First-principles data

We ran HISS on an interstitial H defect in the near-interface region of model 3 of the SiO2/Si(001) stack (depth 8.3 Å in Si (interface 1), bonded to 2 Si in charge state +1 and to 1 Si in charge state -1) (remark: one site in one model; shallow levels aren't counted) and found that its q(E_F = E_VBM), Si is 1 e and its equilibrium charge state at E_F = E_C in Si is -1 e.